DFT results

GGA-PBE gives NaLiTe$_2$ in #194 (biaxially strained by +1.5% in the (0001) plane) a volume of 30 Å³ per atom.
DFT-LDA predicts that ZrVC$_2$ in #166 has a volume of 10 Å³ per atom.